Calculated properties

We ran ωB97M-V//r2SCAN+rVV10 on the reaction O-Co(C5H5)* + HCOOH → O-Co(O2CH)* + CpH (co-reactant's ligand exchange; following O-H* + CoCp2 → O-Co(C5H5)* + CpH; the grafted Co is bonded to one O and one OH of the surface) on α-cristobalite SiO₂(101) with 4.9 single Si-OH groups per nm² (1.63 nm² supercell) (remark: r2SCAN+rVV10 missed its lab check on barriers; a lower path may exist; a spin crossing wasn't calculated; the reference surface isn't in its lowest form) and found that its Eb,rev referenced to the adsorbed products is 0.37 eV.